formula; space group; case; theory; remark; result
UCuBi2; P4/nmm; -; HSE06; not the ground state; calculated E_gap 0.00 eV
BaMnOsO6; P312; ε_biax = -4.5% in the (0001) plane, all other strains zero; PBEsol+U; -; magnetic moment per atom 0.56 μB per atom
SnSi3O6; R3; R3 order with 50% unlike pairs; rev-vdW-DF2; -; volume per atom 12.7 Å³/atom
Y3Au2Mg3; P-62m; -; PET-OMat-S (machine-learned potential); -; wavenumber of the lowest-lying optical phonon at the Brillouin zone centre (negative if imaginary) 48.81 cm^-1